Calculated properties

We ran PBEsol on V2Sr2BaO8 (space group R3m, rhombohedral) (remark: doubtful: the cell and its end members may not have kept one structure) and found that its energy of mixing ΔE_mix (reference states: Ba3V2O8 and Sr3V2O8, both in space group R-3m) is 17.90 meV atom⁻¹.